DFT results

InGaZnO4 (R3m) containing 1.4×10²¹ cm⁻³ of Ta_Zn defects (11.1% of Zn sites), Ga and Zn ordered into separate layers, periodic C1h impurity centers in the neutral charge state, lattice vectors from r2SCAN before doping, SOC off | TASK on r²SCAN geometries (remark: the same calculation in HSE06 missed its lab check; another form is close in energy, and other methods may prefer it) | calculated Δ(EC − EV) on doping for the host-like band edges: 0.054 eV
β-Ga2O3 (C2/m) with Ti on 1.67% of the Ga sites (6.3×10²⁰ cm⁻³), periodic array of neutral dopants, site beside 6 O, at the undoped r2SCAN lattice, no spin-orbit coupling | r2SCAN meta-GGA (remark: the same calculation in HSE06 missed its lab check; dopant states pin the Fermi level, so the carrier count is an estimate) | calculated Δ(EC − EV) on doping for the host-like band edges: 0.058 eV
InGaZnO4 (R3m) containing 1.4×10²¹ cm⁻³ of P_Ga defects (11.1% of Ga sites), Ga and Zn ordered into separate layers, periodic C1h impurity centers in the neutral charge state, lattice vectors from r2SCAN before doping, SOC off | LAK on r²SCAN geometries (remark: the same calculation in HSE06 missed its lab check; another form is close in energy, and other methods may prefer it) | calculated Δ(EC − EV) on doping for the host-like band edges: -0.069 eV
InGaZnO4 (R3m) with Si on 4% of the Ga sites (4.9×10²⁰ cm⁻³), crystal with Ga and Zn in separate layers, periodic array of neutral dopants, at the undoped r2SCAN lattice, no spin-orbit coupling | LAK on r²SCAN geometries (remark: the same calculation in HSE06 missed its lab check) | calculated Δ(EC − EV) on doping for the host-like band edges: -0.006 eV